Calculated properties

## Fe3CoSi4 [#146], (0001) plane strained biaxially by +1.2%
PBEsol results
density of states within about 0.2 eV of the Fermi level: 0.809 states/eV per atom
spin polarisation near the Fermi level: -1.41 %
largest spin moment on one atom: 0.675 μB
energy relative to the unstrained cell: 4.311 meV/atom
mean in-plane stress, positive in tension: 5.128 GPa

## La5Cd2Sn [#140], (001) plane strained biaxially by -1.2%
r2SCAN results
volume: 32.1 Å³/atom

## C2Cl4N3P [#63], (001) plane strained biaxially by +0.5%
HSE06+D3 results
longest distance from P to its first shell of neighbours: 1.608 Å

## Ta4Pt5Pd [P4/mmm], +1.5% uniaxial strain along [100]
HSE06 results
remark: doubtful
energy relative to the unstrained cell: 4.314 meV/atom

## C4H20Cl6Ir2O6 [#2], (001) plane strained biaxially by -1.6%
SevenNet-0+D3(BJ) (machine-learned potential) results
volume: 10.9 Å³/atom

## Cu2ZnSi2 [#12]
r²SCAN+D4 results
density of states within about 0.2 eV of the Fermi level: 0.281 states/eV per atom

## Zr3C2 [P4/mbm], on the lattice of Zr3B2
r2SCAN results
mean distance to the nearest neighbour: 2.203 Å
mean distance from the C site to its first shell of neighbours: 1.606 Å

## Ga5P2BiSb2 [#160]
r2SCAN results
volume: 25.9 Å³/atom

## Al3Mo2Cu [#123]
r2SCAN results
density of states within about 0.2 eV of the Fermi level: 0.492 states/eV per atom
shear modulus (Hill average): 60.10 GPa
Young's modulus (Hill average): 158.9 GPa
elastic constant C11: 189.2 GPa
elastic constant C12: 140.4 GPa
elastic constant C13: 96.59 GPa

## Ga2PSb [P3m1], P3m1 order with 25% unlike pairs
HISS+SOC results
calculated band gap: 0.00 eV

## Ir4Cu [I4/m]
MACE-MPA-0 (machine-learned potential) results
shear modulus (Hill average): 139.7 GPa
Young's modulus (Hill average): 369.0 GPa
elastic constant C11: 507.4 GPa
elastic constant C12: 258.7 GPa
elastic constant C13: 270.0 GPa
elastic constant C33: 470.5 GPa

## C2N2O [#64]
HSE06+D3 results
density: 1.257 g/cm³
mean distance to the nearest neighbour: 1.182 Å
lattice constant a: 8.193 Å
lattice constant b: 6.901 Å
lattice constant c: 12.72 Å
mean distance from the O site to its 2 nearest neighbours: 1.304 Å

## TeO2 [C2/c], +4.5% shear strain between [100] and [010]
HSE06+BSE results
energy of the lowest bright exciton: 4.157 eV
refractive index at 589 nm with excitons: 2.236
lab value: unstrained TeO2 (phase not stated): refractive index = 2.35 (visible)

## Ba2NbMoO6 [Fm-3m]
r2SCAN results
remark: not the ground state; doubtful
formation energy: -2.96 eV/atom

## CrWN2 [#8], -2.25% equibiaxial strain in (001), other strain components zero
r2SCAN results
density of states within about 0.4 eV of the Fermi level: 0.350 states/eV per atom
largest spin moment on one atom: 2.723 μB

## Ti2NiF9 [#164]
HSE06 results
remark: doubtful
formation energy: -3.31 eV/atom